DFT results

## anion dissociation (SiHBrI⁻ → SiBrI + H⁻, gas phase)
ωB97M-V//ωB97X-D3(BJ) results
remark: not checked against measurements
dissociation energy at 0 K: 3.96 eV

## the gas-phase dissociation GaClBr⁺ → GaBr + Cl⁺
ωB97M-V//ωB97X-D3(BJ) results
remark: not checked against measurements
dissociation energy at 0 K: 7.05 eV

## the gas-phase dissociation GaMe(OMe)⁺ → Ga(OMe)⁺ + CH3
ωB97M-V//ωB97X-D3(BJ) results
remark: not checked against measurements
dissociation energy at 0 K: 3.20 eV

## reaction FeI(CO)2⁺(g) → Fe(CO)2⁺(g) + I(g)
ωB97M-V//ωB97X-D3(BJ) results
remark: not checked against measurements
dissociation energy at 0 K: 1.57 eV

## gas-phase dissociation SnH3Me⁻ → SnH3 + CH3⁻
ωB97M-V//ωB97X-D3(BJ) results
remark: not checked against measurements; the ion is at best metastable
dissociation energy at 0 K: 2.23 eV

## gas-phase dissociation GaCl3(NMe3)⁻ → GaCl2(NMe3)⁻ + Cl
ωB97M-V//ωB97X-D3(BJ) results
remark: not checked against measurements
dissociation energy at 0 K: 2.76 eV

## AlBr3(C2H4)⁻(g) → AlBr3⁻(g) + C2H4(g)
ωB97M-V//ωB97X-D3(BJ) results
remark: not checked against measurements
dissociation energy at 0 K: 1.04 eV

## reaction WSCl4⁺(g) → WCl4⁺(g) + S(g)
ωB97M-V//ωB97X-D3(BJ) results
remark: not checked against measurements
dissociation energy at 0 K: 1.98 eV

## gas-phase dissociation Ti(OMe)3(SMe)⁺ → Ti(OMe)2(SMe) + OCH3⁺ (rearranged)
ωB97M-V//ωB97X-D3(BJ) results
remark: not checked against measurements
dissociation energy at 0 K: 3.29 eV

## gas-phase dissociation GaMe2Cl⁺ → GaMe2⁺ + Cl
ωB97M-V//ωB97X-D3(BJ) results
remark: not checked against measurements
dissociation energy at 0 K: 1.20 eV

## the gas-phase dissociation PCl2Br⁻ → PCl2⁻ + Br
ωB97M-V//ωB97X-D3(BJ) results
remark: not checked against measurements
dissociation energy at 0 K: 2.39 eV

## breakup of the free negative ion LaBr⁻ into atomic lanthanum and Br⁻
ωB97M-V//ωB97X-D3(BJ) results
remark: not checked against measurements; includes a large, rough spin-orbit shift; an atom's spin-orbit lowering may be too small
dissociation energy at 0 K: 2.08 eV

## the gas-phase dissociation BMe2(PH3)⁻ → BMe(PH3) + CH3⁻
ωB97M-V//ωB97X-D3(BJ) results
remark: not checked against measurements; a ground state's spin is unsure
dissociation energy at 0 K: 4.36 eV

## anion dissociation (ScH2⁻ → ScH + H⁻, gas phase)
ωB97M-V//ωB97X-D3(BJ) results
remark: not checked against measurements; spin-contaminated; a ground state's spin is unsure
dissociation energy at 0 K: 2.62 eV

## the gas-phase dissociation GeClBr3⁺ → GeBr3⁺ + Cl
ωB97M-V//ωB97X-D3(BJ) results
remark: not checked against measurements
dissociation energy at 0 K: 1.38 eV

## splitting of a free, rearranged IrS3⁺ ion into neutral IrS2 and a singly charged sulfur cation
ωB97M-V//ωB97X-D3(BJ) results
remark: not checked against measurements; unsure, as CCSD(T) disagrees; spin-contaminated; lacks the spin-orbit correction
dissociation energy at 0 K: 5.46 eV

## gas-phase dissociation Mo(CO)3(PMe3)⁺ → Mo(CO)3⁺ + PMe3
ωB97M-V//ωB97X-D3(BJ) results
remark: not checked against measurements; far from the other functionals
dissociation energy at 0 K: 2.63 eV

## CrO2⁺ → O⁺ + CrO in the gas phase
ωB97M-V//ωB97X-D3(BJ) results
remark: not checked against measurements; unsure, as CCSD(T) disagrees; the double hybrid and the other functionals disagree
dissociation energy at 0 K: 8.97 eV

## gas-phase dissociation GaCl2(NHtBu)⁻ → GaCl(NHtBu)⁻ + Cl
ωB97M-V//ωB97X-D3(BJ) results
remark: not checked against measurements
dissociation energy at 0 K: 3.15 eV

## gas-phase dissociation SiH3(NSi2H6)⁺ → SiH3 + NSi2H6⁺ (rearranged)
ωB97M-V//ωB97X-D3(BJ) results
remark: not checked against measurements
dissociation energy at 0 K: 1.28 eV

## the gas-phase dissociation HfCp(OH)2⁺ → Hf(OH)2⁺ + Cp
ωB97M-V//ωB97X-D3(BJ) results
remark: not checked against measurements
dissociation energy at 0 K: 5.00 eV

## gas-phase fragmentation [Ag(N2)]⁺ → Ag⁺ + N2
ωB97M-V//ωB97X-D3(BJ) results
remark: not checked against measurements
dissociation energy at 0 K: 0.56 eV

## gas-phase dissociation MoCp2Me2⁺ → MoCp2Me + CH3⁺
ωB97M-V//ωB97X-D3(BJ) results
remark: not checked against measurements
dissociation energy at 0 K: 5.71 eV

## reaction MnH(CO)2⁺(g) → MnH(CO)(g) + CO⁺(g)
ωB97M-V//ωB97X-D3(BJ) results
remark: not checked against measurements
dissociation energy at 0 K: 8.20 eV